First-principles data

A surface Ta atom (bonded to H and 5 N; 0.5 Å below the adsorbate-free surface's top heavy atom) beside reacted SiHMe3 (split into C3H9Si (on N) and H (on Ta)) on clean cubic TaN(100) in a distorted geometry (adsorbed at an areal density of 0.65/nm²) was studied in PBEsol ΔSCF on r2SCAN+rVV10 geometries (remark: its lab check passed, but had no case like this; the thin slab distorts; the surface is metastable, as it has a lower form; the slab is probably too thin, so it may be 0.4 eV off; its calibration, in a metal, may not carry over; other products may be lower), where its Ta 4f7/2 core-level binding energy relative to E$_{F}$ (calibrated against one experimental peak) equals 23.41 eV.